Simulation summary

Crystal & Symmetry & Theory & Result \\
\hline
Cu5Sb2 & Ibam & DFT-r2SCAN & avg. Bader charge (Cu) 0.04 e; avg. Bader charge (Sb) -0.09 e \\
C₁₄H₁₅FN₄O₄ & P1̄, triclinic & r²SCAN+rVV10 & avg. Bader charge (C) 0.60 e; avg. Bader charge (H) 0.16 e; avg. Bader charge (O) -1.21 e; avg. Bader charge (N) -1.32 e; avg. Bader charge (F) -0.69 e \\
C8H12N6NiO6 & P21/c & r²SCAN+rVV10 & avg. Bader charge (Ni) 1.35 e; avg. Bader charge (C) 1.05 e; avg. Bader charge (O) -1.26 e; avg. Bader charge (N) -0.98 e; avg. Bader charge (H) 0.31 e \\
SrP₃N₆H & P2₁/c, monoclinic & DFT-r2SCAN & avg. Bader charge (Sr) 1.64 e; avg. Bader charge (P) 3.65 e; avg. Bader charge (N) -2.18 e; avg. Bader charge (H) 0.47 e \\
CsHg₂Br₄ & P1, triclinic & r²SCAN+rVV10 & avg. Bader charge (Cs) 0.87 e; avg. Bader charge (Hg) 0.55 e; avg. Bader charge (Br) -0.49 e \\
Cs4Cd2PbGe & Amm2 & DFT-r2SCAN & avg. Bader charge (Cs) 0.66 e; avg. Bader charge (Cd) -0.25 e; avg. Bader charge (Pb) -1.07 e; avg. Bader charge (Ge) -1.08 e \\
Ir₂HfAl & I4/mmm, tetragonal & DFT-r2SCAN & avg. Bader charge (Ir) -1.89 e; avg. Bader charge (Hf) 1.83 e; avg. Bader charge (Al) 1.96 e \\
LaNi₄Si & Cmmm, orthorhombic & DFT-r2SCAN & avg. Bader charge (La) 1.44 e; avg. Bader charge (Ni) -0.36 e; avg. Bader charge (Si) -0.01 e \\